Simulation summary

At the B3LYP-D4/C-PCM with no outer waters level, [Cu(C$_{2}$H$_{3}$O$_{2}$)(OH)]⁻(aq) (linear, singlet, ligand bound by 1 carboxyl O; ligand, in any protonation state: acetate) shows an O–H distance for the bond involving the most positive hydrogen atom of 0.969 Å, an E$_{ZPE}$ of 162.8 kJ/mol and a number of atoms directly bonded to the copper atom of 2.
At the B3LYP-D4/C-PCM with no outer waters level, Ru(CN)(H$_{2}$O)$_{5}$²⁺ (aq) (octahedral, doublet, ligand bound by 1 C; ligand, in any protonation state: cyanide) shows an O–H distance for the bond involving the most positive hydrogen atom of 0.974 Å, an E$_{ZPE}$ of 360.0 kJ/mol and a number of atoms directly bonded to the ruthenium atom of 6.
According to B3LYP-D4/C-PCM with no outer waters, [Cd(C$_{6}$H$_{4}$O$_{2}$)(H$_{2}$O)$_{3}$]⁰(aq) (distorted square pyramidal, singlet, ligand bound by 2 phenolic O; ligand, in any protonation state: catecholate) has an O–H distance for the bond involving the most positive hydrogen atom of 0.972 Å, an E$_{ZPE}$ of 413.0 kJ/mol and a number of atoms directly bonded to the cadmium atom of 5.
At the B3LYP-D4/C-PCM with no outer waters level, aqueous [Ce(NH2OH)(H2O)7]³⁺ (dodecahedral, doublet, ligand bound by 1 O on N, protonated at amine N; ligand, in any protonation state: hydroxylamine) shows an O–H distance for the bond involving the most positive hydrogen atom of 0.971 Å, an E$_{ZPE}$ of 547.8 kJ/mol and a number of atoms directly bonded to the cerium atom of 8.
At the B3LYP-D4/C-PCM with no outer waters level, [WO$_{2}$(C$_{3}$H$_{2}$O$_{4}$)(OH)$_{2}$]²⁻(aq) (distorted octahedral, singlet, ligand bound by 2 carboxyl O; ligand, in any protonation state: malonate) shows an O–H distance for the bond involving the most positive hydrogen atom of 0.969 Å, an E$_{ZPE}$ of 228.3 kJ/mol and a number of atoms directly bonded to the tungsten atom of 6.
According to B3LYP-D4/C-PCM with no outer waters, aqueous [WOCl(OH)2(H2O)2] (distorted octahedral, doublet) has an O–H distance for the bond involving the most positive hydrogen atom of 0.974 Å, an E$_{ZPE}$ of 209.3 kJ/mol and a number of atoms directly bonded to the tungsten atom of 6.
At the B3LYP-D4/C-PCM with no outer waters level, [La(C$_{3}$H$_{2}$O$_{4}$)(H$_{2}$O)$_{8}$]+ (solvent: water) (capped square antiprismatic, singlet, ligand bound by 1 carboxyl O; ligand, in any protonation state: malonate) shows an O–H distance for the bond involving the most positive hydrogen atom of 0.970 Å, an E$_{ZPE}$ of 645.5 kJ/mol and a number of atoms directly bonded to the lanthanum atom of 9.
According to B3LYP-D4/C-PCM with no outer waters, [TiO(H$_{2}$P$_{2}$O$_{7}$)(H$_{2}$O)$_{3}$]⁰(aq) (distorted octahedral, singlet, ligand bound by 2 phosphoryl O, protonated at phosphoryl O ×2; ligand, in any protonation state: pyrophosphate) has an O–H distance for the bond involving the most positive hydrogen atom of 0.972 Å, an E$_{ZPE}$ of 347.4 kJ/mol and a number of atoms directly bonded to the titanium atom of 6.
According to B3LYP-D4/C-PCM with no outer waters, [TeOF$_{5}$(OH)]²⁻(aq) (pentagonal bipyramidal, singlet) has an O–H distance for the bond involving the most positive hydrogen atom of 0.976 Å, an E$_{ZPE}$ of 67.3 kJ/mol and a number of atoms directly bonded to the tellurium atom of 7.
At the B3LYP-D4/C-PCM with no outer waters level, Ni(C$_{7}$H$_{6}$N$_{2}$)(H$_{2}$O)$_{5}$²⁺ (aq) (octahedral, triplet, ligand bound by 1 ring N, protonated at ring N; ligand, in any protonation state: benzimidazole) shows an O–H distance for the bond involving the most positive hydrogen atom of 0.971 Å, an E$_{ZPE}$ of 643.3 kJ/mol and a number of atoms directly bonded to the nickel atom of 6.
According to B3LYP-D4/C-PCM with no outer waters, [Ba(NO$_{3}$)(H$_{2}$O)$_{8}$]+ (solvent: water) (distorted capped square antiprismatic, singlet, ligand bound by 1 O; ligand, in any protonation state: nitrate) has an O–H distance for the bond involving the most positive hydrogen atom of 0.970 Å, an E$_{ZPE}$ of 529.5 kJ/mol and a number of atoms directly bonded to the barium atom of 9.
According to B3LYP-D4/C-PCM with no outer waters, [SnCl(OH)$_{5}$]²⁻(aq) (octahedral, singlet) has an O–H distance for the bond involving the most positive hydrogen atom of 0.970 Å, an E$_{ZPE}$ of 167.7 kJ/mol and a number of atoms directly bonded to the tin atom of 6.